{"formula": "orthorhombic Te2S6", "sg": "Fddd", "case": "ISPIN = 1", "xc": "r²SCAN+rVV10", "E_f [eV/atom]": 0.06}
{"formula": "monoclinic NiFeNbO4F2", "sg": "Pm", "xc": "r²SCAN+U", "E_f [eV/atom]": -2.39}
{"formula": "A15 V3Al", "xc": "r²SCAN+rVV10", "E_f [eV/atom]": -0.17}
{"formula": "tetragonal LiNi2O(PO4)", "sg": "I4_1md", "xc": "r²SCAN+U", "E_f [eV/atom]": -1.90}
{"formula": "triclinic MgSc2WTe6", "sg": "P-1", "xc": "r²SCAN+rVV10", "E_f [eV/atom]": -0.91}
{"formula": "Cu4Co5Se8", "sg": "P4/mmm", "xc": "r²SCAN", "E_f [eV/atom]": -0.20}
{"formula": "monoclinic Bi2NiHfO6", "sg": "P2_1/m", "xc": "r²SCAN+U+rVV10", "E_f [eV/atom]": -2.06}
{"formula": "NaNi3O6", "sg": "Cmcm", "xc": "r²SCAN+U+rVV10", "E_f [eV/atom]": -1.01}
{"formula": "K4Mg2OsTaO6F6", "sg": "P4/nmm", "xc": "r²SCAN+rVV10", "E_f [eV/atom]": -2.92}
{"formula": "triclinic Cu5InTe4", "sg": "P1", "xc": "r²SCAN+rVV10", "E_f [eV/atom]": -0.10}
{"formula": "orthorhombic CuNiFeS4", "sg": "Imma", "xc": "r²SCAN+rVV10", "E_f [eV/atom]": -0.47}
{"formula": "monoclinic Pt2MoO7", "sg": "P2_1/c", "xc": "r²SCAN", "E_f [eV/atom]": -1.12}
{"formula": "monoclinic Ag3GaSiO5", "sg": "Cc", "xc": "r²SCAN", "E_f [eV/atom]": -1.45}
{"formula": "Cu2Co3O5", "sg": "Pc", "xc": "r²SCAN+U", "E_f [eV/atom]": -1.05}
{"formula": "HfCr6Te", "sg": "P4/mmm", "xc": "r²SCAN+rVV10", "E_f [eV/atom]": 0.16}
{"formula": "cubic CoRh3Zn4", "sg": "Im-3m", "xc": "r²SCAN", "E_f [eV/atom]": -0.34}
{"formula": "orthorhombic YSn2O3F", "sg": "Imm2", "xc": "r²SCAN+rVV10", "E_f [eV/atom]": -2.55}
{"formula": "rhombohedral Ni3AuS4", "sg": "R-3m", "xc": "r²SCAN", "E_f [eV/atom]": -0.40}
{"formula": "orthorhombic Nb2MoO6", "sg": "Pbcn", "xc": "r²SCAN", "E_f [eV/atom]": -2.56}
{"formula": "monoclinic Be3Bi2P4", "sg": "C2/m", "xc": "r²SCAN+rVV10", "E_f [eV/atom]": -0.20}
{"formula": "MnFeIn2O6", "sg": "Pnma", "xc": "r²SCAN+U", "E_f [eV/atom]": -1.90}
{"formula": "tetragonal RbAgSnBi2", "sg": "I4mm", "xc": "r²SCAN+rVV10", "E_f [eV/atom]": -0.20}
{"formula": "monoclinic NaAl(SeO4)2", "sg": "C2/m", "xc": "r²SCAN", "E_f [eV/atom]": -1.46}
{"formula": "triclinic GeSeS2", "sg": "P-1", "xc": "r²SCAN", "E_f [eV/atom]": -0.24}